{"formula": "loss of Cl⁻ from TiClBr on gas-phase electron attachment to leave neutral TiBr", "xc": "B2GP-PLYP-D3(BJ)//ωB97X-D3(BJ)", "remark": "not checked against measurements", "thermodynamic threshold energy at 0 K [eV]": 1.55}
{"formula": "cubic Hg4Pt", "sg": "Im-3m, #229", "case": "r2SCAN-relaxed structure", "xc": "HSE06", "average carrier speed at the Fermi level [×10⁵ m/s]": 7.37}
{"formula": "SiO2 (amorphous, densified)", "case": "one Cl2 molecule, lowest-energy site in one cell, centered 2.18 Å from the nearest atom of the pristine glass, shortest contact Cl–O 2.44 Å", "xc": "PBE0-D3(BJ) on r²SCAN+rVV10 geometries", "remark": "not checked against measurements; the glass is a bond-switching model; for the intact gas, which may also react with the glass", "incorporation energy relative to the isolated gas species (negative if bound) [eV]": 0.97}
{"formula": "Al2O3/4H-SiC(0001)", "case": "O atom (bonded to 3 Al at 1.77 to 1.83 Å; 4.8 Å into the amorphous Al2O3 from the interface at the C face (000-1) of 4H-SiC) in a stack", "xc": "HSE06 ΔSCF", "remark": "atoms' shifts narrowly missed their lab check; one small model of the interface", "EB − ⟨EB⟩ for O 1s (average taken inside the amorphous Al2O3) [eV]": 0.66}
{"formula": "InGaZnO4 in non-crystalline form", "case": "reaction In-O + H2O → In-OH + H-O of one molecule with one In-O bond, at the bond giving the lowest saddle point located", "xc": "rev-vdW-DF2 on r²SCAN+rVV10 geometries", "remark": "barely checked against measurements; a learned potential made the glass; probably about 0.2 eV too low, to judge by coupled cluster on molecules; the search is unsure in glasses with a metal; the molecule may have easier ways to react; the attacked bond doesn't fully break; includes the molecule's move from another atom, where it may react more easily", "ETS − E(lowest state of the molecule beside the bond) [eV]": 0.09}
{"formula": "WSi2", "sg": "I4/mmm", "case": "interstitial In", "xc": "RPBE on r²SCAN geometries", "remark": "not checked against measurements; may not be converged with the cell's size; a lower, disordered structure isn't counted; it pushes an atom of Si off its site", "heat of solution of In from bulk indium [eV]": 8.22}
{"formula": "gaseous BOI⁺", "case": "doublet, cation of: iodooxoboron", "xc": "ωB97X-D3(BJ)", "zero-point energy [eV]": 0.177}
{"formula": "the reaction Ta(NH3)F5* → Ta(NH2)F5* + H* on N-terminated ε-TaN(10-11)", "xc": "optB88-vdW//rev-vdW-DF2", "remark": "this method puts whole depositions too far uphill; a bond is so stretched that an adsorbate may be little more than its pieces", "ΔE_rxn (species adsorbed separately) [eV]": -0.51}
{"formula": "the aqueous cleavage of the Si-O bond of Si(OSiH3)F2-OSiH3 (a cluster model of SiO2) by acid hydrolysis with H3O⁺", "case": "3 further explicit waters, etchant at 1 mol/L, associative path", "xc": "r²SCAN-D4/SMD//B3LYP-D4", "remark": "this method missed its lab check; probably too high, as the hydronium must stay beside the bond", "G(reactant complex) − G(separated reactants) at 25 °C [kJ mol⁻¹]": 37.9, "ΔG of TS1 for Si-O bond formation at 25 °C with respect to the separate reactants [kJ mol⁻¹]": 70.8, "free energy of intermediate 1 (adduct) at 25 °C with respect to the separated reactants [kJ mol⁻¹]": 66.5, "ΔG‡(TS2, H transfer) measured from the separated reactants at 25 °C [kJ mol⁻¹]": 70.1, "second-intermediate free energy referenced to the free reactants (adduct, 25 °C) [kJ mol⁻¹]": 72.2, "free energy of adduct intermediate IM3 with respect to the isolated reactants at 25 °C [kJ mol⁻¹]": 71.9}
{"formula": "Si–N bond cleavage in SiH(NH2)2-NHSiH3 (a cluster model of H-rich nitride or polysilazane) by OH⁻ in aqueous solution", "case": "3 extra explicit H2O, [etchant] = 1 M, associative alternative to the lowest pathway found", "xc": "r²SCAN-D4/SMD//B3LYP-D4", "remark": "this method missed its lab check; ωB97M-V's Si-N barriers are far below those from measured etch rates", "Gibbs free energy barrier at 25 °C (largest rise from the reactants or any preceding minimum) [kJ mol⁻¹]": 51.5}
{"formula": "O on N's site in a stack of monoclinic HfO2(001) between TaN(001) electrodes", "case": "in the electrode's outer plane at interface 1, at a site bonded to 5 Ta, 7.5×10¹³ per cm²", "xc": "PBEsol", "remark": "one site in one model", "net Bader charge of the O atom [e]": -1.31}
{"formula": "CH2CNC adsorbed on CN-precovered Ru(0001) with 3.9 CN per nm²", "case": "1.02 nm² of surface per periodic cell", "xc": "r²SCAN+rVV10//rev-vdW-DF2", "remark": "the same calculation in rev-vdW-DF2 missed its lab check on clean surfaces; the layer rearranges into a higher form than its reference, and a lower one may exist", "E_form (ref. CH4(g), NH3(g), H2(g)) [eV]": 4.79, "ΔΔE_ads vs. clean surface (positive = weaker binding) [eV]": 0.65}
{"formula": "zinc cluster (n = 4) on a bare TiN(111) substrate with an titanium-terminated surface", "case": "lowest-energy geometry found, no chemical reaction with the support", "xc": "PBEsol", "remark": "the same calculation in r2SCAN+rVV10 missed its lab check; a larger cell may hold a lower, longer shape; the slab's magnetism may be an artefact", "energy gain per atom on clustering of isolated adatoms (positive if clustering is favorable) [eV]": 0.17, "E_(N−1) + E1 − EN (adsorbed clusters and isolated adatom) [eV]": 0.32, "energy per metal atom referenced to the bulk phase of the metal [eV]": -0.46, "binding energy per atom relative to free atoms (positive = bound) [eV]": 2.05, "splitting energy into 2-atom + 2-atom adsorbed clusters [eV]": 0.38}
{"formula": "gas-phase reaction In(OiPr)3 + H2O → In(OH)(OiPr)2 + iPrOH", "xc": "PBE0-D3(BJ)", "imaginary frequency of the transition state (absolute value) [cm-1]": 911, "r‡(O···H), breaking [Å]": 1.205, "r‡(In···O), breaking [Å]": 2.143, "forming O-H bond length in the transition state [Å]": 1.228, "forming In-O bond length in the transition state [Å]": 2.171}
{"formula": "reaction 5 NiAl(s) + Ni(PF3)4(g) → 4 AlF3(s) + 3 Ni2P(s) + AlP(s)", "xc": "optB88-vdW//rev-vdW-DF2", "remark": "this method missed its lab check, putting depositions too far uphill", "ΔE_rxn (electronic) [eV]": -20.08, "Gibbs free energy of reaction at 200 °C and 1 bar partial pressure of each gas [eV]": -18.40, "Gibbs free energy of reaction at 300 °C and 1 bar partial pressure of each gas [eV]": -18.05, "Gibbs free energy of reaction at 400 °C and 1 bar partial pressure of each gas [eV]": -17.71}
{"formula": "amorphous HfO2 with 6.7 OH per nm²", "case": "reaction O-H* + Hf(NMe2)4 → O-Hf(NMe2)3* + HNMe2 (Hf(NMe2)4 = tetrakis(dimethylamido)hafnium) at a full inhibitor layer of trichloro(propyl)silane (bound by Si(nPr)Cl3 + H* → SiC3H7Cl2* + HCl; 2.5 per nm²), less one molecule per cell,, 1.19 nm² cell, gas at 10 Pa", "xc": "transition-state theory on optB88-vdW//r²SCAN+rVV10", "remark": "not checked against measurements; a surface atom is drawn up, over an unknown barrier; from a constrained structure, not a true saddle; one patch of a glass that a learned potential made; the top may be a constrained point on the way into the layer; with estimated vibrations", "activation energy of the reaction from the adsorbed state, from the local Arrhenius slope at 250 °C [eV]": 1.09, "log10 of the first-order rate constant for reaction of the adsorbed species, in s⁻¹, at 250 °C": -0.6, "log10 of the rate constant of the reverse reaction in s⁻¹ at 250 °C": 2.6, "log10 of the fraction of impinging molecules that react at 250 °C": -8.4}